First-principles data

We ran HSE06+D3(BJ) on Sb4S3 (R-3m) (-1.5% biaxial strain in the (0001) plane) and found that its computed VBM–CBM gap is 0.00 eV.

When RbGaHf2O6 (P4/mmm, tetragonal) (+4.5% biaxial strain in the (110) plane, other dimensions held) is calculated with HSE06@PBE, the computed VBM–CBM gap is 3.04 eV.